Cu(100) under 1.5% of biaxial compression by DFT (PBEsol) → workfunction 4.67 eV
RuSi [Pm-3m], (211) surface by rev-vdW-DF2 (remark: not checked against measurements) → workfunction 4.83 eV
Zn/Rh(111) surface alloy with 0.25 ML Zn in the top layer by r2SCAN+rVV10 (remark: the slab's magnetism may be an artefact; the added element's arrangement is assumed) → workfunction 5.07 eV
CuAl2 [I4/mcm], (112) surface, outer planes as cut: Al2Cu2/Al/Al/Al2Cu2 at depths of 0.0/0.7/1.4/2.1 Å, axes: 6.0 × 6.0 × 4.9 Å by optB88-vdW//rev-vdW-DF2 (remark: not checked against measurements) → workfunction 4.70 eV
cubic Mo [#229], (734) face, unreconstructed (211) vicinal by LDA on rescaled PBEsol geometries (remark: not checked against measurements) → workfunction 4.43 eV [measured: Mo (bcc, Im-3m): work function 4.3 eV (polycrystal)]
orthorhombic Rh2Si [#62], (111) face, outer planes as cut: Rh/Rh/Rh/Rh at depths of 0.0/0.2/0.3/0.5 Å, axes: 5.5 × 3.9 × 7.4 Å by rev-vdW-DF2 (remark: not checked against measurements) → workfunction 4.86 eV
bare WC(0001), ending in W by r2SCAN+rVV10 → workfunction 5.17 eV
hexagonal Ru [#194], (3-1-20) face, unreconstructed stepped surface, (10-10) terraces with closely spaced top two planes, edge termination second lowest in PBEsol energy, with 5-fold coordinated Ru as its least coordinated atom by DFT (PBEsol) (remark: not checked against measurements) → workfunction 4.40 eV [measured: Ru (hcp, P63/mmc): work function 4.8 eV (polycrystal)]
hexagonal WAl5 [#182], (10-11) face, outer planes as cut: Al/Al/Al/Al at depths of 0.0/0.3/0.6/1.0 Å, number 2 by rising energy of 3 such terminations, which differ deeper down by r2SCAN+rVV10//rev-vdW-DF2 (remark: not checked against measurements) → workfunction 4.28 eV
RhSi [Pnma], (001) surface, outer planes as cut: Si/Rh/Rh/Si at depths of 0.0/0.9/1.5/2.5 Å, axes: 5.6 × 3.1 × 6.4 Å by optB88-vdW//rev-vdW-DF2 (remark: not checked against measurements) → workfunction 4.92 eV
cubic TiN [#225], (153) face, unreconstructed, vicinal to N-ended (111), lowest-energy edge termination in PBEsol at midway chemical potentials, whose least coordinated atom is N with 3 neighbours, with 1 fewer N atom per period than the crystal and its terraces would have by RPBE on rescaled PBEsol geometries (remark: not checked against measurements) → workfunction 3.65 eV [measured: TiN (Fm-3m): work function 4.7 eV]
orthorhombic ZrSi2 [#63], (130) face, outer planes as cut: Si/Zr/Si/Si at depths of 0.0/0.1/0.3/1.7 Å, axes: 3.7 × 14.8 × 3.7 Å by rev-vdW-DF2 (remark: not checked against measurements) → workfunction 3.86 eV [measured: ZrSi2 (Cmcm): work function 3.8 eV (298 K)]